Calculated properties

monoclinic Pb3P2O8 (C2/c, monoclinic) / DFT (r2SCAN) / computed direct band gap 4.27 eV
VSmO4 (I41/a, tetragonal) / hybrid DFT (HSE06) (remark: 4f levels left out) / computed direct band gap 4.55 eV
Ca4GeN4 (P-43n, cubic) / hybrid DFT (HSE06) / computed direct band gap 3.80 eV
orthorhombic perovskite RhSmO3 / hybrid DFT (HSE06) (remark: 4f levels left out) / computed direct band gap 2.40 eV
Li2LaGaS4 (I-42m) / hybrid DFT (HSE06) / computed direct band gap 3.24 eV / mass per unit volume 3.66 g/cc / formation energy ΔEcp relative to the most competing phases 30 meV atom⁻¹
ZnK2O2 (Ibam, orthorhombic) / hybrid DFT (HSE06) / computed direct band gap 3.81 eV
K5NO4(NO3)2 (Imm2) / hybrid DFT (HSE06) / computed direct band gap 3.34 eV
Cs3TlV2O6F2 (C2) / hybrid DFT (HSE06) / computed direct band gap 4.81 eV